Simulation summary

La2O3 (P-3m1), A-type structure, in shear on (0001) along [-12-10], other stresses relaxed by r2SCAN meta-GGA (remark: the indices depend on the axes' setting, which may be turned 180° about c from the usual one) → interatomic distance of the most elongated La-O neighbor pair at 17.5% applied shear strain 3.330 Å, interatomic distance of the most elongated La-O neighbor pair at 21% applied shear strain 3.483 Å